DFT-HSE06 run on BaMg(CO3)2 in R-3c finished: theoretical Eg^dir = 6.28 eV
DFT-r2SCAN run on P2O3 in P21/c finished: crystal density = 2.34 g/cm^3, formation energy with respect to competing phases = 156 meV/atom, cohesive energy (E_coh) = 4.68 eV/atom [experiment: P4O6 (P21/m): density 2.135 g/cm³ (294 K, dilatometry), cohesive energy 4393.7 kJ/mol (298 K)]
r²SCAN+rVV10 run on SrPrInS4 in Pnma finished: bulk modulus B0 = 65 GPa
DFT-r2SCAN run on ZrPdAgAu(100) in Pmn21 finished: work function = 4.51 eV
DFT-r2SCAN run on beryllium silicon nitride in Pmc21, hydrogen interstitial defect (H_i) finished: ΔM_tot of the cell on adding one H atom = 1 Bohr magnetons
PBEsol, with faces that a learned potential relaxed and DFT didn't run on Cs2MgSnSe2S2 in P21212 finished: formation energy of a 5 nm nanoparticle from MLIP-relaxed slabs (no DFT relaxation) = -0.918 eV/atom
DFT-r2SCAN run on Cd2Zr3O8 in C2/m finished: average volume per atom = 14.2 Å³ per atom
DFT-r2SCAN run on InGeO3 in P-31m finished: theoretical Eg^dir = 2.18 eV
DFT-r2SCAN run on CaYAlO4 in I4mm, (100) surface (remark: about 0.7 eV more on a face of like energy) finished: E_vac − E_VBM (semilocal DFT) = 5.04 eV, CBM depth below vacuum (semi-local functional) = 0.95 eV
r²SCAN+rVV10 run on PbVO3(OH) in Pc finished: net spin moment = 0.00 μ_B/atom
the study of a defect (r²SCAN, against HSE06's band edges) run on Ge4Se3S in Pmn21, bromine substitutional on selenium (Br_Se) finished: ΔHf of the defect at EF = E_VBM + Eg/2 in its most favorable growth limit = 1.12 eV
DFT-r2SCAN run on Ga3Al4SbAs6 in C2, (104) surface finished: surface energy per unit area = 0.76 J/m^2
DFT-r2SCAN run on LiCuGa2O4(010) in Pc finished: surface energy per unit area = 1.13 J/m^2
DFT-HSE06 run on IrZnGa2 in P42/mnm finished: theoretical Eg = 0.00 eV
DFT-HSE06 run on RbNa2Al4Hf6N13 in P-3m1 finished: theoretical Eg^dir = 2.34 eV
r²SCAN+rVV10 run on Zn7GeF16 in Pm finished: hole self-trapping energy = 1.48 eV, energy of the self-trapped hole level above the valence band maximum = 2.93 eV
DFT-r2SCAN run on Ca4SnGe(100) in P21/m (remark: on (100), N next to Ca, H to Ge) finished: r2SCAN final-state (FS) energy of NH3 split into neighbouring adsorbates = -1.23 eV
DFT-HSE06 run on Rb2Mg2SbAs in P4mm finished: theoretical Eg^dir = 1.67 eV, theoretical band gap in the presence of spin-orbit coupling = 1.43 eV
r²SCAN+U+rVV10 run on BC19N4 in Cm finished: average volume per atom = 8.8 Å³ per atom
r²SCAN+rVV10 run on CsBa2Sr(CN2)(N3)F4 in Cmme finished: crystal density = 4.31 g/cm^3, formation energy with respect to competing phases = 27 meV/atom, cohesive energy (E_coh) = 5.18 eV/atom
DFT-r2SCAN run on Ta6Nb2PS in P4mm finished: average volume per atom = 17.4 Å³ per atom
DFT-r2SCAN run on LiScCuAl in F-43m finished: average volume per atom = 15.0 Å³ per atom
DFT-r2SCAN run on WRu7(10-10) in P-6m2 finished: surface energy per unit area = 2.99 J/m^2
DFT-r2SCAN run on BaHf6Ta2Sb4S24 in C2/m finished: G-modulus = 15 GPa, elastic modulus (E) = 35 GPa